DFT results

formula  system  method  remark  SAM formation energy per molecule vs the unfunctionalized surface and gas-phase precursor (negative if exothermic) [eV]
adsorbate-free NiAl(110)  ordered monolayer of the phosphonic acid C12H24F3O3P (R-PO(OH)2 → RPO3H* + ½ H2, R = 12,12,12-trifluorododecyl), 4.33 molecules per square nanometre, with 1 in the computational cell  optB88-vdW on rev-vdW-DF2 geometries  not checked against measurements  -3.92